Formula & System & Method & Remark & per-cell infrared absorption intensity for light polarized normal to the surface [km/mol] \\
\hline
bare Si(001) slab with the (2×1) reconstruction & band of the rock of SiH2 bonded to Cl and Si (mixed with the motion of the slab's own bonds; one mode per cell) at the reacting site after the step SiH3Cl(g) → SiH2Cl* + H* (at the two atoms of one dimer (bare Si and bare Si)), simulation cell of 2.4 nm² & rev-vdW-DF2 & not checked against measurements; the product may have lower forms & 1.6 \\
(101)-oriented alpha-cristobalite SiO$_{2}$ with 4.9 Q3 Si-OH surface sites per nm² & band of the Si-O stretch of OH bonded to Ru and Si (mixed with the motion of the slab's own bonds; bend of CH bonded to two C and Ru; one mode per cell) at the reacting site after the step O-H* + Ru(EtCp)(dmpd) → O-Ru(EtCp)* + Hdmpd (dmpd = 2,4-dimethylpentadienyl), simulation cell of 1.6 nm² & rev-vdW-DF2 & not checked against measurements; the product may have lower forms & 39 \\